Crystal; Symmetry; Case; Method; Result
layered perovskite Sr2RuO4; I4/mmm; u: 3.8, double counting: following, bands: pbesol, kelvin: 600; PBEsol+DMFT at 600 K with U = 3.8 eV; magnetic-ion character at the poorer band edge in DMFT, set to 0 if gapless or if a wide band determines the gap 0.00 %
tetragonal MgNi4As2; P42/mnm; -; PBEsol+DMFT at 600 K with a fixed double counting; magnetic-ion character at the poorer band edge in DMFT, set to 0 if gapless or if a wide band determines the gap 0.00 %
CsCl-type FeCo; -; -; PBEsol+DMFT at 600 K with a fixed double counting; "magnetic-ion character at the poorer band edge in DMFT, set to 0 if gapless or if a wide band determines the gap 0.00 %; mean long-time local moment on iron in dynamical mean-field theory 2.40 μ_B"
Y3CoAl3; C2/m; -; PBEsol+DMFT at 600 K with a fixed double counting; magnetic-ion character at the poorer band edge in DMFT, set to 0 if gapless or if a wide band determines the gap 0.00 %